DFT results

PNO2Br6 (C2/m) by rVV10 (remark: doubtful; without LO-TO splitting) → ω_max(Γ) 2206 cm^-1
Cs2Li4Br5Cl (I-42m) by hybrid DFT (HSE06) (remark: without LO-TO splitting) → ω_max(Γ) 366 cm^-1